Within DFT (r2SCAN), substitutional S on the As site at the As-core 90° Shockley partial in GaAs (gallium arsenide) (space group F-43m) (Burgers vector 1/6⟨112⟩, line along ⟨110⟩, glide plane (111), core structure: glide set, with the double-period reconstruction, one defect per 16.0 Å of line) is found to have a shortest interatomic distance to S at the core in charge state -1 of 2.32 Å, a net atomic charge of S at the dislocation core from Löwdin population analysis, charge state -1 of -0.20 e, a distance from the dislocation core center to the most stable site, q = -1 of 0.8 Å and a percentage excess in Voronoi volume, in the pristine core, at its preferred site in charge state -1 of 2.9 %.